[PBEsol] tetragonal Zr2IrPt3Si4 (P-4m2), Pt_Ir⁰, 40 atoms per supercell: average DOS within approximately ±0.4 eV of the Fermi level = 0.288 states/eV per atom
[HSE06] orthorhombic CeCoSi2 (Cmcm), Al_Si (3-fold site), 1 in every 16 substituted: average DOS within approximately ±0.4 eV of the Fermi level = 0.559 states/eV per atom
[v2-sregTM] monoclinic Hf3Zr3Al2C2 (Cm): average DOS within approximately ±0.4 eV of the Fermi level = 0.625 states/eV per atom
[PBEsol] rhombohedral Hf2Se3 (R-3), S_Se, with 16.7% sulfur: average DOS within approximately ±0.4 eV of the Fermi level = 0.397 states/eV per atom
[PBEsol] hexagonal Sc3Ni2In4 (P-6): average DOS within approximately ±0.4 eV of the Fermi level = 0.430 states/eV per atom
[HSEsol] Ti3Nb3Ge4 (C2): average DOS within approximately ±0.4 eV of the Fermi level = 0.285 states/eV per atom
[PBEsol] tetragonal TiTaRu6 (P4/mmm), Ni_Ru (next to 8 Ru and 4 Ti), 1 in every 24 substituted: average DOS within approximately ±0.4 eV of the Fermi level = 1.129 states/eV per atom
[r²SCAN] Y5Si3 (P63/mcm), Zr substituting for Y (8-fold site), 1 in 20: average DOS within approximately ±0.4 eV of the Fermi level = 0.605 states/eV per atom
[LDA] tetragonal Mn2FeB2 (P4/mbm): average DOS within approximately ±0.4 eV of the Fermi level = 0.946 states/eV per atom, spin polarization near E_F = 9.32 %, largest local magnetic moment (spin contribution) = 1.397 μB
[HSE06] Zr4Ta2Si3C2 (C2): average DOS within approximately ±0.4 eV of the Fermi level = 0.316 states/eV per atom, mixing energy relative to Zr4Ta2C5 and Zr4Ta2Si5 in the C2/m structure = 213.8 meV atom⁻¹
[r²SCAN] tetragonal NbMo5Pt2 (P-4m2), Zn_Pt, 1 in every 8 substituted: average DOS within approximately ±0.4 eV of the Fermi level = 0.946 states/eV per atom
[PBEsol] tetragonal RuPt6Pd (P4/mmm), Cu_Pd, 1 in every 4 substituted: average DOS within approximately ±0.4 eV of the Fermi level = 1.383 states/eV per atom
[PBEsol] MgScNi (P31m): average DOS within approximately ±0.4 eV of the Fermi level = 0.833 states/eV per atom
[HSE06] orthorhombic Y6RuRh5 (Cmmm), Ru_Y⁰ (next to 6 Rh and 2 Ru), 36 atoms per supercell: average DOS within approximately ±0.4 eV of the Fermi level = 0.373 states/eV per atom
[PBEsol] hexagonal CaRh6Ge3Sb (P-6m2), Si_Ge, 1 in every 9 substituted: average DOS within approximately ±0.4 eV of the Fermi level = 0.396 states/eV per atom
[HSE12s] monoclinic LaGa3 (C2/m), Sn_Ga (site 3 of 3), 1 in every 24 substituted: average DOS within approximately ±0.4 eV of the Fermi level = 0.245 states/eV per atom
[LDA] hexagonal TiMoCN (P63mc), S_N, 1 in every 8 substituted: average DOS within approximately ±0.4 eV of the Fermi level = 0.708 states/eV per atom, net spin magnetisation per cell = 0.006 μB, largest local magnetic moment (spin contribution) = 0.001 μB
[r²SCAN] cubic Hf2Ru6B (Fm-3m): average DOS within approximately ±0.4 eV of the Fermi level = 1.053 states/eV per atom
[HISS] trigonal Au2Cu4Sn5Bi (P3m1), V_Au⁰ (site 1 of 2), 36 atoms per supercell: average DOS within approximately ±0.4 eV of the Fermi level = 0.291 states/eV per atom
[vdW-DF-cx] monoclinic AuCu4 (C2/m), Au_Cu⁰, 30 atoms per supercell: average DOS within approximately ±0.4 eV of the Fermi level = 0.275 states/eV per atom
[LDA] MgZnSn (Cmc21) (remark: doubtful): average DOS within approximately ±0.4 eV of the Fermi level = 0.268 states/eV per atom
[WC] Ti4C3S (P63/mmc), F substituting for C (site 2 of 2), 16.7% F: average DOS within approximately ±0.4 eV of the Fermi level = 0.433 states/eV per atom
[r²SCAN] tetragonal Mg2Sc3Ag (P4/mmm): average DOS within approximately ±0.4 eV of the Fermi level = 0.934 states/eV per atom, G_Hill = 34.49 GPa, modulus of elasticity (Hill average) = 86.83 GPa, elastic tensor component C11 = 91.01 GPa, elastic tensor component C12 = 48.39 GPa, elastic tensor component C13 = 48.32 GPa
[LDA] orthorhombic WMo4Ge10 (Fmmm): average DOS within approximately ±0.4 eV of the Fermi level = 0.270 states/eV per atom
[PBEsol] GaAl6P3As4 (P-1), neutral P vacancy (site 2 of 2), 28-atom cell: average DOS within approximately ±0.4 eV of the Fermi level = 0.247 states/eV per atom
[PBEsol] tetragonal Sc5Ag4In (P4/mmm), V_Sc⁰ (site 3 of 3), 40 atoms per supercell: average DOS within approximately ±0.4 eV of the Fermi level = 0.962 states/eV per atom
[r²SCAN] rhombohedral Ca2Pd3Sn2 (R3m), V_Sn⁰ (11-fold site), 28 atoms per supercell: average DOS within approximately ±0.4 eV of the Fermi level = 0.461 states/eV per atom
[r²SCAN] CrB-type NiB: average DOS within approximately ±0.4 eV of the Fermi level = 0.291 states/eV per atom
[AM05] SrCu2O3 (Cmmm): average DOS within approximately ±0.4 eV of the Fermi level = 0.314 states/eV per atom
[HSE06] orthorhombic Ru2Co3NiAl6 (Pmmm), Ni_Al⁰ (next to 6 Al, 4 Co, 2 Ni and 2 Ru), 24 atoms per supercell: average DOS within approximately ±0.4 eV of the Fermi level = 0.279 states/eV per atom, spin polarization near E_F = -11.73 %, net spin magnetisation per cell = 6.414 μB, largest local magnetic moment (spin contribution) = 1.355 μB
[optB88-vdW] tetragonal Sr2Cu4GeAs3 (P-4m2): average DOS within approximately ±0.4 eV of the Fermi level = 0.317 states/eV per atom
[optB88-vdW] Ta2Nb3C2N3 (P3m1): average DOS within approximately ±0.4 eV of the Fermi level = 0.449 states/eV per atom